DFT results

r2SCAN+rVV10 gives orthorhombic SrAgScTe3 (Pnma) a mean Bader basin volume (Ag) of 20.8 Å³, a mean Bader basin volume (Sr) of 20.2 Å³, a mean Bader basin volume (Sc) of 11.9 Å³ and a mean Bader basin volume (Te) of 40.4 Å³.
r²SCAN gives hexagonal Mg2InN (P6_3/mmc) a mean Bader basin volume (Mg) of 5.9 Å³, a mean Bader basin volume (In) of 34.9 Å³ and a mean Bader basin volume (N) of 21.1 Å³.
r²SCAN gives tetragonal Nb3Ge2 (P4/mbm) a mean Bader basin volume (Nb) of 16.0 Å³ and a mean Bader basin volume (Ge) of 17.9 Å³.
r²SCAN predicts that GeSi2S6 (C2/c) has a mean Bader basin volume (Ge) of 13.0 Å³, a mean Bader basin volume (Si) of 5.9 Å³ and a mean Bader basin volume (S) of 30.2 Å³.
r²SCAN gives tetragonal Ca3LaMg4 (P4/mmm) a mean Bader basin volume (Ca) of 18.3 Å³, a mean Bader basin volume (La) of 33.6 Å³ and a mean Bader basin volume (Mg) of 40.9 Å³.
r²SCAN predicts that monoclinic Mg8Pd2Zn (C2/m) has a mean Bader basin volume (Mg) of 8.0 Å³, a mean Bader basin volume (Pd) of 50.2 Å³ and a mean Bader basin volume (Zn) of 45.4 Å³.
r2SCAN+rVV10 gives C3H7NO (P-1) a mean Bader basin volume (C) of 8.2 Å³, a mean Bader basin volume (H) of 6.0 Å³, a mean Bader basin volume (O) of 17.5 Å³ and a mean Bader basin volume (N) of 10.8 Å³.
r2SCAN+rVV10 predicts that C3H12F3N (Pnma) has a mean Bader basin volume (C) of 9.5 Å³, a mean Bader basin volume (H) of 4.8 Å³, a mean Bader basin volume (N) of 9.1 Å³ and a mean Bader basin volume (F) of 17.8 Å³.
r²SCAN predicts that monoclinic Sr3CaTi4O12 (C2) has a mean Bader basin volume (Sr) of 15.2 Å³, a mean Bader basin volume (Ca) of 12.0 Å³, a mean Bader basin volume (Ti) of 6.7 Å³ and a mean Bader basin volume (O) of 12.6 Å³.
r2SCAN+rVV10 gives NaRuCl6 (R-3m) a mean Bader basin volume (Na) of 11.0 Å³, a mean Bader basin volume (Ru) of 11.8 Å³ and a mean Bader basin volume (Cl) of 33.0 Å³.
r²SCAN predicts that tetragonal BaPtAgSn2 (P4/nmm) has a mean Bader basin volume (Ba) of 26.5 Å³, a mean Bader basin volume (Pt) of 28.0 Å³, a mean Bader basin volume (Ag) of 23.9 Å³ and a mean Bader basin volume (Sn) of 24.2 Å³.
r²SCAN predicts that monoclinic PrAl3(BO3)4 has a mean Bader basin volume (Pr) of 16.1 Å³, a mean Bader basin volume (Al) of 3.2 Å³, a mean Bader basin volume (B) of 1.4 Å³ and a mean Bader basin volume (O) of 12.8 Å³.
r²SCAN predicts that chalcopyrite AgAlSe2 has a mean Bader basin volume (Ag) of 23.3 Å³, a mean Bader basin volume (Al) of 6.3 Å³ and a mean Bader basin volume (Se) of 34.4 Å³.
r²SCAN gives cubic Gd16Ir4In4O (F-43m) a mean Bader basin volume (Gd) of 22.6 Å³, a mean Bader basin volume (Ir) of 33.9 Å³, a mean Bader basin volume (In) of 34.0 Å³ and a mean Bader basin volume (O) of 13.6 Å³.
r²SCAN gives monoclinic Pd3PtCu (P2_1/m) a mean Bader basin volume (Pd) of 14.9 Å³, a mean Bader basin volume (Pt) of 16.6 Å³ and a mean Bader basin volume (Cu) of 11.1 Å³.
r2SCAN+U+rVV10 predicts that trigonal K2LiMnCl6 (P-3m1) has a mean Bader basin volume (K) of 21.9 Å³, a mean Bader basin volume (Li) of 3.4 Å³, a mean Bader basin volume (Mn) of 9.3 Å³ and a mean Bader basin volume (Cl) of 29.9 Å³.